{"compound": "diamond-cubic Ge", "system": "Ta_Ge, defect density 1e20 cm-3, -1 charge state, 2 unpaired spins, electron-phonon scattering not included", "method": "r²SCAN + T-matrix and Boltzmann transport", "remark": "this method missed its lab check on dopants that give free carriers; leaves out scattering by the defect's spin or reorientation", "loss of lattice thermal conductivity (LTC) at 300 K [%]": 44, "Δ(1/κ) at 300 K [m K/kW]": 13}
{"compound": "AlSb", "space_group": "No. 216", "system": "Si_Sb, charge state -1, free-carrier scattering neglected, defect concentration 1 × 10²⁰ cm⁻³", "method": "HSE06 (partly with r²SCAN force constants) + T-matrix and Boltzmann transport", "remark": "the same calculation in r2SCAN missed its lab check on dopants that give free carriers; the defect's scattering is probably a little low", "loss of lattice thermal conductivity (LTC) at 300 K [%]": 50, "Δ(1/κ) at 300 K [m K/kW]": 15}
{"compound": "zinc-blende AlP", "space_group": "F-43m", "system": "As on P's site, neutral, 1e20 defects/cm³", "method": "PBEsol (partly with r²SCAN force constants) + T-matrix and Boltzmann transport", "remark": "the same calculation in r2SCAN missed its lab check", "loss of lattice thermal conductivity (LTC) at 300 K [%]": 37, "Δ(1/κ) at 300 K [m K/kW]": 7.1}
{"compound": "cubic BAs", "space_group": "No. 216", "system": "O_i, N_defect = 1E+20 cm-3, zero defect charge", "method": "PBEsol (partly with r²SCAN force constants) + T-matrix and Boltzmann transport", "remark": "the same calculation in r2SCAN missed its lab check; from a small supercell, whose images affect the defect strongly; rough, as an atom is too loosely held to be harmonic", "loss of lattice thermal conductivity (LTC) at 300 K [%]": 83, "Δ(1/κ) at 300 K [m K/kW]": 3.9}